Simulation summary

1. Sc4Mg [I4/m]: r2SCAN meta-GGA volume 24.7 Å³/atom
2. Ca2Pd3AuIn2 [No. 156]: r2SCAN meta-GGA states at Fermi level with spin-orbit coupling 0.43 per eV per atom
3. calcium tetrafluoroborate (Ca(BF4)2) [No. 12]: r2SCAN shifted to the HSE06 gap refractive index at long wavelengths 1.34, electronic permittivity 1.80, refractive index at 589 nm 1.35, birefringence at long wavelengths 0.003, birefringence at 589 nm 0.003, Abbe number 140; vs experiment: Ca(BF4)2 (Pbca): refractive index 1.36 (single crystal, at 589 nm, middle principal value), size of the birefringence 0.002 (single crystal, at 589 nm)
4. AlCr2Se4 [Fd-3m]: r2SCAN meta-GGA shear modulus 27.8 GPa, Young's modulus 74.4 GPa, Poisson ratio 0.34, density 4.96 g/cm³, hydrostatic bulk modulus 75.1 GPa, universal anisotropy index 1.2